binary-encounter-Bethe (BEB) theory on G0W0 levels//ωB97X-D3(BJ) gives gaseous BiCl3 (name: bismuth trichloride) (remark: not checked against measurements) a Maxwellian electron-impact ionization rate coefficient at T_e = 2 eV of 3.3e-16 m³/s, a Maxwellian electron-impact ionization rate coefficient at T_e = 3 eV of 3.1e-15 m³/s, a Maxwellian electron-impact ionization rate coefficient at T_e = 5 eV of 2.2e-14 m³/s and a Maxwellian electron-impact ionization rate coefficient at T_e = 10 eV of 1.1e-13 m³/s.

binary-encounter-Bethe (BEB) theory on G0W0 levels//ωB97X-D3(BJ) gives gaseous CrO2H(NMe2) (name: (dimethylamido)hydridodioxochromium) (remark: not checked against measurements) a Maxwellian electron-impact ionization rate coefficient at T_e = 2 eV of 2.1e-16 m³/s, a Maxwellian electron-impact ionization rate coefficient at T_e = 3 eV of 2.1e-15 m³/s, a Maxwellian electron-impact ionization rate coefficient at T_e = 5 eV of 1.6e-14 m³/s and a Maxwellian electron-impact ionization rate coefficient at T_e = 10 eV of 9e-14 m³/s.

binary-encounter-Bethe (BEB) theory on Hartree-Fock orbitals with an ωB97M-V threshold gives gaseous Co(OMe)2 (name: dimethoxocobalt) (remark: not checked against measurements) a Maxwellian electron-impact ionization rate coefficient at T_e = 2 eV of 1.8e-16 m³/s.

binary-encounter-Bethe (BEB) theory on Hartree-Fock orbitals with an ωB97M-V threshold gives gaseous CoCl2 (name: cobalt dichloride) (remark: not checked against measurements) a Maxwellian electron-impact ionization rate coefficient at T_e = 2 eV of 1.3e-16 m³/s and a Maxwellian electron-impact ionization rate coefficient at T_e = 3 eV of 1.4e-15 m³/s.

binary-encounter-Bethe (BEB) theory on G0W0 levels//ωB97X-D3(BJ) predicts that gaseous VOBr3 (name: tribromooxovanadium) (remark: not checked against measurements) has a Maxwellian electron-impact ionization rate coefficient at T_e = 2 eV of 4e-16 m³/s, a Maxwellian electron-impact ionization rate coefficient at T_e = 3 eV of 3.7e-15 m³/s, a Maxwellian electron-impact ionization rate coefficient at T_e = 5 eV of 2.5e-14 m³/s and a Maxwellian electron-impact ionization rate coefficient at T_e = 10 eV of 1.3e-13 m³/s.

binary-encounter-Bethe (BEB) theory on G0W0 levels//ωB97X-D3(BJ) gives gaseous TaClBr2 (name: dibromochlorotantalum) (remark: not checked against measurements; a ground state's spin is unsure) a Maxwellian electron-impact ionization rate coefficient at T_e = 2 eV of 7.8e-16 m³/s, a Maxwellian electron-impact ionization rate coefficient at T_e = 3 eV of 5.4e-15 m³/s, a Maxwellian electron-impact ionization rate coefficient at T_e = 5 eV of 3.1e-14 m³/s and a Maxwellian electron-impact ionization rate coefficient at T_e = 10 eV of 1.4e-13 m³/s.

binary-encounter-Bethe (BEB) theory on G0W0 levels//ωB97X-D3(BJ) gives gaseous SF6 (name: sulfur hexafluoride) (remark: not checked against measurements) a Maxwellian electron-impact ionization rate coefficient at T_e = 2 eV of 9.9e-18 m³/s, a Maxwellian electron-impact ionization rate coefficient at T_e = 3 eV of 2.2e-16 m³/s, a Maxwellian electron-impact ionization rate coefficient at T_e = 5 eV of 3.3e-15 m³/s and a Maxwellian electron-impact ionization rate coefficient at T_e = 10 eV of 3.1e-14 m³/s.

binary-encounter-Bethe (BEB) theory on G0W0 levels//ωB97X-D3(BJ) predicts that gaseous V(SH)4 (name: tetrakis(sulfanyl)vanadium) (remark: not checked against measurements) has a Maxwellian electron-impact ionization rate coefficient at T_e = 2 eV of 7.8e-16 m³/s, a Maxwellian electron-impact ionization rate coefficient at T_e = 3 eV of 6e-15 m³/s, a Maxwellian electron-impact ionization rate coefficient at T_e = 5 eV of 3.6e-14 m³/s and a Maxwellian electron-impact ionization rate coefficient at T_e = 10 eV of 1.7e-13 m³/s.

binary-encounter-Bethe (BEB) theory on G0W0 levels//ωB97X-D3(BJ) predicts that gaseous HfCl2(NEt2) (name: dichloro(diethylamido)hafnium) (remark: not checked against measurements) has a Maxwellian electron-impact ionization rate coefficient at T_e = 2 eV of 1e-15 m³/s, a Maxwellian electron-impact ionization rate coefficient at T_e = 3 eV of 6.8e-15 m³/s, a Maxwellian electron-impact ionization rate coefficient at T_e = 5 eV of 3.9e-14 m³/s and a Maxwellian electron-impact ionization rate coefficient at T_e = 10 eV of 1.9e-13 m³/s.

binary-encounter-Bethe (BEB) theory on G0W0 levels//ωB97X-D3(BJ) gives gaseous B(allyl)Cl2 (name: (allyl)dichloroborane) (remark: not checked against measurements) a Maxwellian electron-impact ionization rate coefficient at T_e = 2 eV of 2.9e-16 m³/s, a Maxwellian electron-impact ionization rate coefficient at T_e = 3 eV of 2.8e-15 m³/s, a Maxwellian electron-impact ionization rate coefficient at T_e = 5 eV of 2e-14 m³/s and a Maxwellian electron-impact ionization rate coefficient at T_e = 10 eV of 1.1e-13 m³/s.

binary-encounter-Bethe (BEB) theory on G0W0 levels//ωB97X-D3(BJ) predicts that gaseous ZrEtCl (name: chloro(ethyl)zirconium) (remark: not checked against measurements; a ground state's spin is unsure) has a Maxwellian electron-impact ionization rate coefficient at T_e = 2 eV of 1.7e-15 m³/s, a Maxwellian electron-impact ionization rate coefficient at T_e = 3 eV of 8.1e-15 m³/s, a Maxwellian electron-impact ionization rate coefficient at T_e = 5 eV of 3.6e-14 m³/s and a Maxwellian electron-impact ionization rate coefficient at T_e = 10 eV of 1.4e-13 m³/s.

binary-encounter-Bethe (BEB) theory on G0W0 levels//ωB97X-D3(BJ) gives gaseous AlMe2(Me-amd) (name: (N,N'-dimethylacetamidinato)dimethylaluminium) (remark: not checked against measurements) a Maxwellian electron-impact ionization rate coefficient at T_e = 2 eV of 7.9e-16 m³/s, a Maxwellian electron-impact ionization rate coefficient at T_e = 3 eV of 5.8e-15 m³/s, a Maxwellian electron-impact ionization rate coefficient at T_e = 5 eV of 3.6e-14 m³/s and a Maxwellian electron-impact ionization rate coefficient at T_e = 10 eV of 1.8e-13 m³/s.